TiMoS4 (space group P-3m1), temperature: 300, bands: hse06
functional: Boltzmann transport with scattering in proportion to the density of states (r2SCAN's bands fitted to HSE06's, with spin-orbit coupling)
thermoelectric power of the undoped compound at room temperature, with relaxation time inversely proportional to the density of states: 46 μV K⁻¹

Ag3SbTe4 (space group I-42m), temperature: 300, bands: hse06
functional: Boltzmann transport with scattering in proportion to the density of states (r2SCAN's bands fitted to HSE06's, with spin-orbit coupling)
thermoelectric power of the undoped compound at room temperature, with relaxation time inversely proportional to the density of states: -32 μV K⁻¹

WC-type hafnium monosulfide (space group P-6m2)
functional: Boltzmann transport with scattering in proportion to the density of states (r2SCAN's bands fitted to HSE06's, with spin-orbit coupling)
thermoelectric power of the undoped compound at room temperature, with relaxation time inversely proportional to the density of states: 59 μV K⁻¹
Seebeck coefficient at room temperature and an electron concentration of 10²⁰ cm⁻³ with a scattering rate proportional to the density of states: 125 μV K⁻¹
thermopower at p = 10²⁰ cm⁻³ and T = 300 K with a scattering rate proportional to the density of states: 12 μV K⁻¹

Bi2SbS3 (space group P-3m1), temperature: 300, bands: hse06
functional: Boltzmann transport with scattering in proportion to the density of states (r2SCAN's bands fitted to HSE06's, with spin-orbit coupling)
thermoelectric power of the undoped compound at room temperature, with relaxation time inversely proportional to the density of states: -124 μV K⁻¹

HfTeSe (space group P3m1), temperature: 300, bands: hse06
functional: Boltzmann transport with scattering in proportion to the density of states (r2SCAN's bands fitted to HSE06's, with spin-orbit coupling)
thermoelectric power of the undoped compound at room temperature, with relaxation time inversely proportional to the density of states: 227 μV K⁻¹

stannite-type Cu2ZnGeTe4, temperature: 300, bands: hse06
functional: Boltzmann transport with scattering in proportion to the density of states (r2SCAN's bands fitted to HSE06's, with spin-orbit coupling)
thermoelectric power of the undoped compound at room temperature, with relaxation time inversely proportional to the density of states: -158 μV K⁻¹